According to PET-OMat-S (machine-learned potential), CrCo6Sn (space group P4/mmm) has a bulk modulus of 158 GPa. At the GFN1-xTB (tight binding) level, MgPt8 (space group I4/mmm) shows a bulk modulus of 162 GPa.